Cs2PbTe3 (C2/m, monoclinic), (31-1) face | r2SCAN+rVV10 | surface energy 0.24 J/m2
Hg3Cd8CrTe12 (P1), (011) surface | r2SCAN meta-GGA | surface energy 0.32 J/m2
Zr2O (P312, trigonal), (11-22) face | r2SCAN+rVV10 | surface energy 1.94 J/m2
In32BP31 (P-43m, cubic), (100) face | r2SCAN+rVV10 | surface energy 1.08 J/m2
Dy3Sb5O12 (I-43m, cubic), (111) face | r2SCAN meta-GGA (remark: may be polar) | surface energy 0.91 J/m2
P (phosphorus) (C2/m, monoclinic), (110) face | r2SCAN+rVV10 | surface energy 0.14 J/m2
Al4GeSb2Se (I-42m, tetragonal), (112) face | r2SCAN+rVV10 (remark: may be polar) | surface energy 0.85 J/m2
GdCo3Ga2 (P6/mmm, hexagonal), (10-10) face | r2SCAN meta-GGA | surface energy 1.64 J/m2
Sr3Cu2Ga3 (C2/m), (100) surface | r2SCAN meta-GGA | surface energy 0.58 J/m2
ZnSnSbP (Cc), (021) surface | r2SCAN meta-GGA | surface energy 0.56 J/m2
Ba3MgTl (Pmc2_1, orthorhombic), (111) face | r2SCAN+rVV10 | surface energy 0.53 J/m2
SrMg5Al2 (Immm, orthorhombic), (110) face | r2SCAN meta-GGA | surface energy 0.81 J/m2
Pd3Se (Cmcm, orthorhombic), (001) face | r2SCAN meta-GGA | surface energy 0.80 J/m2
TiTaN3 (Pnma, orthorhombic), (102) face | r2SCAN meta-GGA | surface energy 1.22 J/m2
SiAs4S8 (F-43m, cubic), (110) face | r2SCAN+rVV10 | surface energy 0.26 J/m2
Cu17Ag23 (P1, triclinic), (010) face | RPBE | surface energy 0.73 J/m2
In5Si (Cmmm, orthorhombic), (100) face | r2SCAN meta-GGA | surface energy 0.38 J/m2
AcHf2N3 (Immm, orthorhombic), (105) face | r2SCAN meta-GGA | surface energy 1.41 J/m2
L12 Mn3Sb, (100) face | r2SCAN meta-GGA | surface energy 1.08 J/m2
Gd7Pt2Te2 (Imm2, orthorhombic), (010) face | r2SCAN+rVV10 | surface energy 0.95 J/m2
Sr5Rh14B10 (Fmmm, orthorhombic), (115) face | r2SCAN meta-GGA | surface energy 1.61 J/m2
Ti4BeN2 (Cmcm, orthorhombic), (001) face | r2SCAN meta-GGA | surface energy 2.65 J/m2
CeNiZn (P-62m, hexagonal), (11-20) face | r2SCAN meta-GGA | surface energy 1.23 J/m2
Nb4AlC2 (Cmcm, orthorhombic), (131) face | DFT (PBEsol) | surface energy 2.64 J/m2